compound, symmetry, functional, V/N [A^3/atom]
Zn9Ag2Ca, I41/amd, r²SCAN, 16.3
Sn3CaS4, Pm, r²SCAN+rVV10, 24.0
Pd2MgLi, Fm-3m, r²SCAN, 14.4
SnAg2Te2S, Cc, r²SCAN, 30.0